Computed values

| formula | space group | system | theory | atomic volume [Å^3/atom] |
|---|---|---|---|---|
| V$_5$Ge | Cmmm, orthorhombic | P = 10 GPa | mBEEF | 12.6 |
| RuAl$_2$ | I4/mmm, tetragonal | uniaxial strain ε = +0.75% along [001] | AM05+SOC | 13.7 |
| HfPdCuIn | F$\bar{4}$3m, cubic | +1.5% isotropic strain within the (110) plane | SevenNet-l3i5 (machine-learned potential) | 17.4 |
| Ta2W4Mo | R-3m | - | HSE12s | 16.2 |
| CdCuOS | P4/nmm, tetragonal | +1.5% isotropic strain within the (100) plane | r2SCAN | 16.6 |
| HfPd$_2$O$_6$ | P$\bar{3}$1m, trigonal | - | r²SCAN+rVV10 | 11.1 |
| HfMoS3Te | P3m1 | - | rVV10 | 21.9 |
| Pt$_4$Al$_3$Ge | Pm, monoclinic | - | r2SCAN | 15.9 |